Calculated properties

TiAlN2 in I4_1/amd, No. 141, iodine trapped by the titanium vacancy, I with 6 N and 3 Ti neighbours, one Al moved onto an Ti site / r²SCAN (remark: not checked against measurements; the small cell strains the interstitial, raising its energy; the lone vacancy reconstructs, with one Al atom moved from its own site to a site of Ti) / interstitial I–vacancy binding energy without zero-point correction (positive = attractive): 4.11 eV / E_bind(I_i–vacancy) incl. ZPE (attraction positive): 4.11 eV
Ni2Al3 in P-3m1, No. 164, iodine trapped by the nickel vacancy, I coordinated by 4 Ni and 5 Al, one Al displaced from its lattice site onto the Ni sublattice / r²SCAN+rVV10 on rescaled r²SCAN geometries (remark: not checked against measurements; the lowest interstitial has a host atom off its site, which may take a high barrier to reach; in the undisturbed crystal it would dissolve less, bind to vacancies much more strongly and perhaps move faster) / interstitial I–vacancy binding energy without zero-point correction (positive = attractive): 1.30 eV / vacancy trap binding energy for the iodine interstitial (attraction positive, r2SCAN ZPVE included): 1.30 eV
ruthenium monosilicide (RuSi) in Pm-3m, No. 221, iodine trapped by the ruthenium vacancy, I with 8 Si and 6 Ru neighbors / r²SCAN+rVV10 on rescaled r²SCAN geometries (remark: not checked against measurements; the small cell strains the interstitial, raising its energy) / interstitial I–vacancy binding energy without zero-point correction (positive = attractive): 5.04 eV / vacancy trap binding energy for the iodine interstitial (attraction positive, r2SCAN ZPVE included): 5.05 eV
hafnium nitride (HfN) in Fm-3m, No. 225, iodine trapped by the nitrogen vacancy, I with 6 Hf and 12 N neighbors / r²SCAN (remark: not checked against measurements; the lowest interstitial has a host atom off its site, which may take a high barrier to reach; the small cell strains the interstitial, raising its energy; the small cell strains the trapped impurity, raising its energy) / interstitial I–vacancy binding energy without zero-point correction (positive = attractive): 5.68 eV / E_bind(I_i–vacancy) incl. ZPE (attraction positive): 5.68 eV